Calculated properties

We ran r2SCAN+rVV10 on B2H6 adsorbed on Si₀.₅Ge₀.₅(100)(2×1) at 1 ML Cl coverage (one Cl on each dimer atom) (lateral cell area: 1.22 nm²) (remark: one random arrangement of the alloy) and found that its minimum interatomic distance between B of the adsorbed molecule and Cl of the substrate surface is 3.41 angstrom.